First-principles data

TiGaCsO4 (space group Cm) | r2SCAN | average QTAIM atomic volume of Cs 37.4 Å3 | average QTAIM atomic volume of Ga 9.0 Å3 | average QTAIM atomic volume of Ti 8.4 Å3 | average QTAIM atomic volume of O 18.6 Å3
Sr3B2O6 (space group C2/m) | r2SCAN | 2p orbital population per B atom (occupied states) 1.1 | VBM-referenced center of mass of the occupied B 2p partial DOS -4.17 eV | 2p orbital population per O atom (occupied states) 5.1 | VBM-referenced center of mass of the occupied O 2p partial DOS -2.47 eV
BaYZn2Ge2 (space group P-3m1) | r2SCAN | σ_abs/V for a small spherical nanoparticle in water at λ = 400–700 nm 16 μm²/μm³ | σ_abs/V for a small spherical nanoparticle in water at λ = 700–1350 nm 3.5 μm²/μm³
SnSe2 (space group R-3m) | r2SCAN+rVV10 | K0 31 GPa
MgLi3Na3I8 (space group R-3m) | r2SCAN+rVV10 | average net Bader charge per Na atom 0.86 e | average net Bader charge per Li atom 0.91 e | average net Bader charge per Mg atom 1.68 e | average net Bader charge per I atom -0.87 e
Cr2BiAgO8 (space group I-4) | r2SCAN shifted to the HSE06 gap | static refractive index n(0) 2.61 | electronic contribution to the dielectric constant 6.80 | optical constant n at 589 nm 2.89 | Δn(λ → ∞) 0.151 | birefringence value (Δn) at λ = 589 nm 0.237 | direct absorption edge (α = 1 μm⁻¹) 2.55 eV
Ca6N3HI2 (space group P-3m1) | r2SCAN | EFG Vzz (H) 0.00 ×10²¹ V/m² | EFG Vzz (I) 26.4 ×10²¹ V/m² | I-site field-gradient asymmetry parameter 0.00 | magnitude of CQ(I) 439 MHz | highest-frequency I NQR line 132 MHz
La12Co6Sn (space group Im-3) | r2SCAN | minimum Co–Co interatomic distance 2.27 angstrom | nearest-neighbour La–Co distance 2.79 angstrom | nearest-neighbour La–Sn distance 3.72 angstrom